Simulation summary

## Hg₈Ca₃Sr (space group Cm)
DFT (PBEsol) results
remark: doubtful: the reference from which the result counts may be unsound
enthalpy of mixing ΔH_mix from the Imma end members CaHg₂ and SrHg₂: 5.883 meV/atom

## Hg₈CaSr₃ (space group Cm)
DFT (PBEsol) results
remark: doubtful: the reference from which the result counts may be unsound
enthalpy of mixing ΔH_mix from the Imma end members CaHg₂ and SrHg₂: 6.288 meV/atom